Computed values

compound & symmetry & functional & result \\
\hline
tetragonal MnRh2Ir & I4/mmm & r2SCAN & Fermi-level DOS including spin-orbit effects 0.90 per eV per atom; cohesive energy Ec including the spin-orbit interaction 5.28 eV atom⁻¹ \\
tetragonal Rh2AuGe & P4/mmm & r2SCAN & Fermi-level DOS including spin-orbit effects 0.52 per eV per atom \\